Simulation summary

At the r²SCAN level, the (11-20) surface of BaRhAg2In4 (R-3m) (11.5 Å film) shows a vacuum work function of 3.72 eV.
According to PBEsol, the (100) surface of anti-ThCr2Si2-type BiGd$_{2}$O$_{2}$ (film thickness 7.7 Å) (remark: doubtful) has a vacuum work function of 3.18 eV.
According to HSE06, the (11-20) surface of Ti2V2C3N (R-3m) (7.4 Å film) has a vacuum work function of 3.91 eV.
At the r2SCAN+SOC level, the (010) surface of IrTi$_{2}$Si$_{2}$ (C2/m) (film thickness 5.8 Å) shows a vacuum work function of 4.50 eV.
According to HSE06, the (0001) surface of Ga$_{2}$CoFe$_{4}$ (R-3m) (film thickness 5.8 Å) has a vacuum work function of 3.86 eV.
At the LDA level, a (10-10) film of Y3NiIn5 (about 13 Å thick (on the ordered crystal's own axes), with Ga for the outermost In) shows a vacuum work function of 3.40 eV.
At the HSE06 level, the (001) surface of marcasite-type RuN$_{2}$ (film thickness 6.7 Å) shows a vacuum work function of 3.64 eV.
According to r²SCAN, the (100) surface of Rh4CoNi5 (C2/m) (6.4 Å film) has a vacuum work function of 4.57 eV.
At the BEEF-vdW level, the (100) surface of Cu$_{2}$MoTi$_{5}$ (I4/mmm) (film thickness 11.1 Å) shows a vacuum work function of 4.30 eV.
At the HSE06 level, the (010) surface of NbTa$_{11}$ (Cmmm) (film thickness 7.0 Å) shows a vacuum work function of 4.96 eV.
At the HSEsol level, the (110) surface of BiInMg (F-43m) (film thickness 7.4 Å) shows a vacuum work function of 3.95 eV.
As measured, FeB (Pnma) has a work function of 3.6 eV. According to PBEsol, the (001) surface of beta-FeB (Pnma) (4.0 Å film) has a vacuum work function of 4.87 eV.
According to r²SCAN, the (10-10) surface of ScTiIr (P-62m) (3.8 Å film) has a vacuum work function of 2.98 eV.
At the r2SCAN+D3(BJ) level, the (11-20) surface of TaHfCN (P3m1) (film thickness 4.6 Å) shows a vacuum work function of 3.96 eV.
According to r²SCAN, the (110) surface of Al$_{3}$CuPd$_{2}$ (P4/mmm) (film thickness 8.6 Å) has a vacuum work function of 4.75 eV.
According to LDA, substitutional As on the Se site (next to 3 Al) in a sheet of AlInSe$_{3}$ (8.33% As doping) (remark: doubtful) has a vacuum work function of 6.35 eV.
At the HSE06 level, the (110) surface of AgSbTe$_{2}$ (Fd-3m) (film thickness 9.0 Å) shows a vacuum work function of 4.54 eV.
According to r2SCAN+SOC, the (010) surface of MoZr$_{3}$C$_{2}$N$_{2}$ (Cm) (film thickness 4.8 Å) has a vacuum work function of 3.20 eV.
At the r²SCAN level, the (111) surface of NbRb$_{2}$Cl$_{6}$ (Fm-3m) (film thickness 11.5 Å) shows a vacuum work function of 3.95 eV.
At the HSE12s level, the (001) surface of Ta$_{2}$Y$_{2}$C$_{3}$ (C2/m) (film thickness 10.9 Å) shows a vacuum work function of 3.92 eV.
At the r2SCAN+SOC level, the (10-10) surface of PtScY (P-62m) (film thickness 6.1 Å) shows a vacuum work function of 2.96 eV.
According to r²SCAN, the (11-20) surface of HfZrCN (P3m1) (8.0 Å film) has a vacuum work function of 3.47 eV.
At the PBEsol level, the (110) surface of FeNiCu2 (P4mm) (5.3 Å film) shows a vacuum work function of 4.77 eV.
According to PBEsol, the (001) surface of TiV3 (Cmcm) (8.4 Å film) has a vacuum work function of 4.59 eV.